{"compound": "CaMgTeSO8", "space_group": "No. 156", "method": "DFT (r2SCAN)", "remark": "doubtful: the cell and its end members may not have kept one structure", "energy of mixing ΔE_mix (reference states: CaMgS2O8 and CaMgTe2O8, both in space group P-3m1) [meV atom⁻¹]": 56.18}